Computed values

[HSE06 hybrid DFT] CdMg3Ti8 in C2/m: volume = 19 Å³/atom
[r2SCAN+SOC] Ta2Si in I4/mcm: volume = 16 Å³/atom